First-principles data

We ran DFT-HSE06 on Hf on Si's site in Si2CN4 (space group Aea2) (remark: this charge state isn't settled) and found that its distance between Hf and its nearest neighbor N in the 0 charge state is 2.01 Å, its off-centre displacement of the Hf atom at charge 0 is 0.28 Å, its distance between Hf and its nearest neighbor N in the -2 charge state is 1.98 Å, its off-centre displacement of the Hf atom at charge -2 is 0.47 Å, its distance between Hf and its nearest neighbor N in the -3 charge state is 1.98 Å and its off-centre displacement of the Hf atom at charge -3 is 0.64 Å.